DFT-HSE06 run on V2Mn3CoPb2 [R3m] finished: formation energy from the elements = 1.0 eV atom⁻¹
mBEEF run on VRu3 [P63/mmc] (remark: doubtful: it includes the strain energy of another functional's geometry) finished: formation energy from the elements = -0.1 eV atom⁻¹
PET-MAD-S 1.6 (machine-learned potential) run on RbCuF6 [R-3] finished: formation energy from the elements = -1.7 eV atom⁻¹
DFT-PBEsol run on Sr3TiGeO7 [I4mm] finished: formation energy from the elements = -2.8 eV atom⁻¹
DFT-PBEsol run on Y2ScBiS6 [C2/m] finished: formation energy from the elements = -1.6 eV atom⁻¹
DFT-PBEsol run on YLuTi2O7 [C2] finished: formation energy from the elements = -3.4 eV atom⁻¹
MS-B86bl run on MnPdGa2 [P4/mmm] (remark: not the ground state; doubtful: it includes the strain energy of another functional's geometry) finished: formation energy from the elements = -0.4 eV atom⁻¹
DFT-HSE06 run on Ba3Ni [Cmmm] finished: formation energy from the elements = 0.0 eV atom⁻¹
PET-MAD-S 1.6 (machine-learned potential) run on TlAgCdS2 [P2/c] finished: formation energy from the elements = -0.5 eV atom⁻¹
DFT (LDA) run on IrCu8 [I4/mmm] (remark: doubtful: it includes the strain energy of another functional's geometry) finished: formation energy from the elements = 0.1 eV atom⁻¹
DFT-r2SCAN run on Lu2Sc3GaN6 [Pm] finished: formation energy from the elements = -1.8 eV atom⁻¹
DFT (LDA) run on Fe6PtPd [Fm-3m] (remark: doubtful: it includes the strain energy of another functional's geometry) finished: formation energy from the elements = 0.1 eV atom⁻¹